compound; space group; system; functional; remark; result
GaAs (F-43m) at 6.25% Tl occupancy of the Ga site (1.4×10²¹ Tl atoms per cm³); -; neutral dopants in a periodic supercell, undoped r2SCAN lattice parameters, without SOC; r2SCAN; not checked against measurements; "energy of the L-point electron valley measured from the conduction-band edge, without doping 0.411 eV; L-valley energy relative to the conduction band edge (doped minus undoped) 0.004 eV"
wurtzite BeO; P63mc, #186; Cd-for-Be substitution; HSE06; -; "r_min(Cd–O), charge state q = +1 2.00 Å; cadmium displacement from the lattice site in the +1 charge state 0.08 Å; r_min(Cd–O), charge state q = 0 2.03 Å; cadmium displacement from the lattice site in the 0 charge state 0.01 Å; r_min(Cd–O), charge state q = -1 2.10 Å; cadmium displacement from the lattice site in the -1 charge state 0.07 Å"
C; Fd-3m; Al on C's site next to O on C's site, charge 0, spin 1/2, about Cs symmetry, nucleus: C with 4 C at 1.50 to 1.55 Å, 1.5 Å from the atom with the most spin; DD-PBE0 on HSE06 geometries; -; "¹³C Fermi contact term a -22.4 MHz; dipolar ¹³C hyperfine coupling constant T (A∥ = a_iso + 2T) -0.85 MHz; Voronoi spin population of the atom -0.006 electrons"
gallium zinc oxide (amorphous, 5 Ga per 1 Zn); -; "Ga atom (with a share of the trapped electrons; neighbours O at 1.86, 1.89 and 1.90 Å; nearest metal Ga at 2.35 Å; 1.77 Å from the defect) at an O vacancy holding one H (charge -1; as H on metal; the missing O was bonded to 3 Ga; nearest metals Ga at 1.8 Å, Ga at 1.8 Å, Ga at 1.9 Å, Zn at 3.6 Å and Ga at 3.6 Å)"; r2SCAN ΔSCF; "not checked against measurements; a learned potential made the glass; metals trap two of the electrons; without the cell's charged background, about 0.2 eV higher per unit of positive charge"; Ga 2p chemical shift in binding energy, referenced to the average of all Ga sites in the defect-free film -0.90 eV
wurtzite GaN; -; Zn-for-Ga substitution adjacent to a Cd-for-Ga substitution, total magnetic moment 1 μB for q = -1 and 0 μB for q = -2, metastable configuration at q = -2; DD-r2SCAN; "the pair isn't bound at some charges; such values missed their lab check"; "vertical optical emission energy, conduction band to defect, charge -1 before capture 1.68 eV; vertical excitation energy from the defect level to the CBM, initial charge state -2 2.57 eV; Eem^vert (h⁺ capture, initial q = -2) 1.12 eV; vertical optical transition energy for hole ionization at q = -1 2.01 eV"
surface step AlF* + H* → Al* + HF* on the Al/Ru-terminated RuAl(110) surface; -; -; RPBE//rev-vdW-DF2; the top lies below the separated reactants or products; activation energy relative to the separately adsorbed reactants 2.23 eV
hafnon (HfSiO4); -; P-for-Si substitution adjacent to an Al-for-Si substitution, charge 0, atom: O with 1 P at 1.55 Å and 2 Hf at 2.20 to 2.36 Å, 1.5 Å from the defect; PBEsol ΔSCF on r2SCAN geometries; such values missed their lab check; O 1s core-level shift (CLS) referenced to the ideal bulk crystal 1.07 eV
F-terminated bixbyite In2O3(111) (3.4 F nm⁻²); -; ligand transfer F* + SiCl3(CH3) → Cl* + SiFCl2(CH3), which hands Cl to a top In atom (originally bonded to 3 O and 3 F), lateral cell area of 1.78 nm²; transition-state theory on r2SCAN+rVV10; this method missed its lab check on barriers; "lg(r/s⁻¹) per free surface site at 150 °C, starting from the gas at a pressure of 1 Torr -4.0; lg(r/s⁻¹) per free surface site at 250 °C, starting from the gas at a pressure of 1 Torr -3.2; lg(r/s⁻¹) per free surface site at 350 °C, starting from the gas at a pressure of 1 Torr -2.6"
sapphire (Al2O3); -; Y-for-Al substitution adjacent to a N-for-O substitution, charge 0, spin 1/2, about C1 symmetry, nucleus: O with 4 Al at 1.86 to 1.97 Å, 2.62 Å from the atom with the most spin; HSE06; -; Np↑ − Np↓ in the atom's PAW sphere 0.027 electrons
clean 4H-SiC(11-20); -; etch step PF3(g) → F (on 1 Si) + PF2 (on 1 C) (PF3 breaking its P-F bond), lateral cell area of 1.07 nm²; r2SCAN+rVV10; not checked against measurements; "reactant adsorption energy before reaction (negative means binding) -0.85 eV; reaction energy relative to the separated reactants -2.67 eV"
scandium-doped wurtzite Zn0.67Mg0.33O (12.5% of the cation sites) with 6.25% compensating cation vacancies; -; unstressed, disorder represented by a single Zn23Mg16Sc6O48 quasirandom cell; HSE06; not checked against measurements; stiffened longitudinal acoustic velocity along c 5.93 km s⁻¹
rutile-structured SnO2(110) after surface fluorination to 9.3 F/nm²; -; reaction Sn* + 4 F* + 2 pyridine(g) → Sn vacancy + SnF4(py)2(g) (py = pyridine) at a top Sn atom (originally bonded to 5 O and 1 F), lateral cell area of 1.29 nm²; HSE06-D3(BJ)//r2SCAN+rVV10; "not checked against measurements; sensitive to the slab's thickness"; overall reaction energy per removed atom 3.21 eV
the reaction Hf(CH3O)* + H* → Hf* + CH3OH* on Si-terminated HfSi(210) (axes b < c < a); -; -; harmonic transition-state theory on rev-vdW-DF2; "this method missed its lab check on barriers; the saddle is only one stage's, and another may be higher; the barrier may be too low, as DFT didn't follow the whole path; DFT didn't follow the whole path"; "lg(kf/s⁻¹) at 200 °C, site-normalised, unit coverages -12.5; lg(kf/s⁻¹) at 300 °C, site-normalised, unit coverages -7.9; lg(kf/s⁻¹) at 400 °C, site-normalised, unit coverages -4.7; base-10 logarithm of the per-site reverse rate constant in s⁻¹ at 300 °C and unit coverages 6.8"
low quartz (SiO2); -; interstitial F atom adjacent to a N-for-O substitution, total spin moment of 1 μB in the +1 charge state and 0 μB in the 0 charge state; HSE06; such values missed their lab check; "Franck–Condon energy EFC in final charge state +1, from the ground-state geometry of initial charge state 0 1.41 eV; Huang–Rhys factor S for relaxation in charge state +1 from the geometry of charge state 0 25; accepting-mode phonon energy ħΩ for charge state +1, along the +1/0 configuration coordinate 48 meV; Franck–Condon energy EFC in final charge state 0, from the ground-state geometry of initial charge state +1 1.60 eV; Huang–Rhys factor S for relaxation in charge state 0 from the geometry of charge state +1 25; accepting-mode phonon energy ħΩ for charge state 0, along the +1/0 configuration coordinate 56 meV"
gas-phase dissociation SbCl2(NEtMe)⁺ → SbCl2 + NEtMe⁺ (rearranged); -; -; ωB97M-V//ωB97X-D3(BJ); "not checked against measurements; the ion is at best metastable"; energy change on dissociation at 0 K -0.48 eV
transfer of one hydrogen atom from NH3* to the surface, leaving NH2*, on NiAl(110) (Al/Ni-terminated, 6.4 preadsorbed NH/nm²); -; simulation cell of 0.94 nm² in the surface plane; optB88-vdW//rev-vdW-DF2; "not checked against measurements; the surface itself rearranges"; reaction energy for separately adsorbed reactants and products -0.13 eV
the reaction Si3H8* → SiH3SiH2SiH2* + H* on Si-terminated PtSi(011) (axes b < a < c) precovered with 15.8 Si per nm²; -; 1.58 nm² cell; r2SCAN+rVV10//rev-vdW-DF2; "the same calculation in rev-vdW-DF2 missed its lab check on clean surfaces' barriers; the search may have missed a lower arrangement of the layer"; "energy barrier for the surface reaction from the adsorbed initial state 0.72 eV; Ea,app (from the gas-phase reactant) 0.18 eV"
cubic GaAs; F-43m, #216; Ga vacancy in the core of the Ga-core 90° Lomer dislocation, Burgers vector 1/2⟨110⟩, line along ⟨110⟩, glide plane (001), core structure: 5/7 ring, one defect per 16.0 Å of line; r2SCAN; "this method missed its lab check in Si; may be much too strong, as the cell's other dislocations add to the shear; the clean dislocation would itself be charged; includes the potential of a charged line, which depends on the cell; the crystal between the cell's cores is strongly sheared; a neighbour fills the vacancy at the core or in the bulk"; dislocation binding energy (positive = attractive), EF at 47% of the gap above the VBM, charge +3 at the core and -2 in the bulk 0.98 eV
amorphous InGaZnO_x (In/Ga/Zn molar ratio 1/3/6); -; Zn atom (bonded to 4 O at 1.92 to 2.11 Å) (the higher in coupling of 2 such), defect-free quenched configuration #7; r2SCAN with semicore states; "such values missed their lab check; a learned potential made the glass"; C_Q(⁶⁷Zn) 29.7 MHz
dissociation of adsorbed Co(CH2CHCH2)(CO)3 into adsorbed Co(CH2CHCH)(CO)3 and H on Co/Si-terminated CoSi(100) with 6.4 preadsorbed Cl atoms per nm²; -; simulation cell of 1.56 nm² in the surface plane; r2SCAN+rVV10//rev-vdW-DF2; "the same calculation in rev-vdW-DF2 missed its lab check on clean surfaces' barriers; the barrier may be too high, as the path starts above the reactants' lowest state; the surface itself rearranges; the layer rearranges into a higher form than its reference, and a lower one may exist; the slab's lower magnetic state isn't used"; ΔETS relative to the clean surface (gas-phase reference for both) 1.69 eV
(2×2)-O/Ru(0001), 0.25 ML in hcp hollow sites; -; band of the antisymmetric deformation of CH3 bonded to O (2 modes per cell) at the reacting site after the step MeOH → OMe* + H* (MeOH dissociates at a bond to H), lateral cell size 1.0 nm²; PBEsol; "such values missed their lab check in r2SCAN+rVV10; the product may have lower forms"; harmonic vibrational frequency (intensity-weighted average) 1399 cm-1
diamond-cubic Ge; Fd-3m, #227; lattice vacancy adjacent to a substitutional Bi dopant, at the measured lattice, charge 0, spin 1/2, about Cs symmetry, nucleus: Ge with 3 Ge at 2.47 to 2.50 Å, with the most spin, mean of 2 alike; HSE06; "probably depends on the cell's size; sensitive to the k-mesh; rough, as it's sensitive to the k-mesh; the isotropic part lacks core polarization"; "⁷³Ge Fermi contact hyperfine interaction -109 MHz; ⁷³Ge anisotropic hf coupling A_aniso (A∥ = A_iso + 2A_aniso) -9.33 MHz"
bare wurtzite ZnO(10-10); -; recoil ejection of O from the surface, θ = 25° from the outward normal, φ random over open azimuths, highest atom O with 3 O-Zn surface bonds, ER = 7.89 eV, 1.34 nm² cell, T = 0 K, one trajectory; r2SCAN molecular dynamics; -; "restoring force on O at 6.59 fs 2.68 eV/Å; restoring force on O at 12.87 fs 4.07 eV/Å; restoring force on O at 20.38 fs 2.96 eV/Å; restoring force on O at 32.36 fs 1.56 eV/Å; restoring force on O at 46.27 fs 0.92 eV/Å; restoring force on O at 64.04 fs 0.35 eV/Å"
reconstructed clean m-HfO2(001) surface, subsequently with S substituted for O at 2.8 nm⁻²; -; recoil ejection of S from the surface, topmost S, bonded to 2 Hf atoms of the slab, initial velocity along the outward normal, 1.06 nm² supercell, T = 0 K; r2SCAN+rVV10 on r2SCAN geometries; not checked against measurements; neutral S removal energy at frozen geometry 8.04 eV
subsurface C interstitial in Ti(0001); -; 1.9 carbon atoms per nm², in the most stable of the sites lying 2.15 to 4.3 Å under the surface; rev-vdW-DF2; magnetic, but relaxed without spin; "vertical position of C above the clean surface's outermost atoms -3.32 Å; C–Ti nearest-neighbour distance 2.09 Å; net Bader charge of C -2.00 e"
gaseous SeMe(NEt2); -; name: (diethylamido)(methyl)selenium; ωB97M-V without VV10//ωB97X-D3(BJ); -; permanent dipole moment 1.63 D
amorphous InGaZnO_x (In/Ga/Zn molar ratio 10/1/1); -; In atom (bonded to 6 O at 2.09 to 2.31 Å) (the lower in coupling of 2 such), defect-free quenched configuration #5; r2SCAN with semicore states; "such values missed their lab check, which had only other elements; a learned potential made the glass"; ¹¹⁵In NQCC (C_Q) -179 MHz
wurtzite AlN; -; Ti-for-Al substitution adjacent to an O-for-N substitution, charge +1, spin 1/2, about Cs symmetry, nucleus: N with 3 Al at 1.88 to 1.89 Å and 1 Ti at 2.07 Å, 2.07 Å from the atom with the most spin; HSE06; -; "isotropic hyperfine parameter A_iso of ¹⁴N -3.08 MHz; axial part b of the ¹⁴N hyperfine interaction (A∥ = a_iso + 2b) 1.51 MHz; CQ(¹⁴N) 0.27 MHz; asymmetry parameter of the electric-field-gradient (EFG) tensor 0.65; Voronoi spin population of the atom 0.029 electrons; net s-electron spin within the atom's projector augmented-wave sphere -0.001 electrons"
cubic Ag; Fm-3m, #225; substitutional Ru dopant; r2SCAN; -; "Ru Bader charge 0.06 e; Ru site moment, m(Ru) 1.64 Bohr magnetons; relaxation volume ΔV_rel -2.9 Å^3; nearest Ru–Ag separation 2.88 Å"
reaction Co(iPr-amd)* → Co(CH3CH(CH3)NC(CH2)NCH(CH3)CH3)* + H* on Co/Si-terminated CoSi2(110); -; iPr-amd: N,N'-diisopropylacetamidinate; harmonic transition-state theory on rev-vdW-DF2; "this method missed its lab check on barriers; a much lower path may exist"; "log10(kf/s⁻¹) at 200 °C -3.9; log10(kf/s⁻¹) at 300 °C -1.1; log10(kf/s⁻¹) at 400 °C 0.9; base-10 logarithm of the per-site reverse rate constant in s⁻¹ at 300 °C and unit coverages 2.9"
beta-Si3N4; -; Ti-for-Si substitution adjacent to Si on the N site, charge 0, spin 1/2, on the N site with 3 Si at a mean 1.73 Å, about Cs symmetry, nucleus: Ti with 4 N at 2.15 to 2.52 Å and 1 Si at 2.32 Å, part of the defect and with the most spin; PBEsol on HSE06 geometries; not checked against measurements; CQ(⁴⁷Ti) 66.9 MHz
vapor-phase conversion of SiBr3CH3 and Al(CH3)3 into SiBr2(CH3)2 and Al(CH3)2Br by exchange of ligands; -; -; ωB97X-D3(BJ); -; "R_Si–Br (reacting bond in reactant 1) 2.20 Å; Si–Br Mayer bond order in the first reactant (reacting bond) 1.21; Si partial charge in the first reactant (Hirshfeld scheme) 0.30 e; internuclear distance of the reacting Al–C bond in the second reactant 1.96 Å; Mayer bond order in reactant 2 of the Al–C bond involved in the reaction 1.05; Hirshfeld atomic charge q(Al) in the second reactant 0.59 e"